According to DFT (PBEsol), Sr3Cu2Zn2As4 (space group P-3m1) (+1.2% biaxial strain in the (0001) plane) has a D(E) averaged from about 0.4 eV below to about 0.4 eV above EF of 0.072 states/eV per atom, a total energy per atom referenced to zero strain of 2.792 meV atom⁻¹ and an average in-plane normal stress (+ tensile, − compressive) of 1.780 GPa.
According to HSE06 hybrid DFT, TaSi2 (space group Pnma, #62) has a D(E) averaged from about 0.4 eV below to about 0.4 eV above EF of 0.300 states/eV per atom.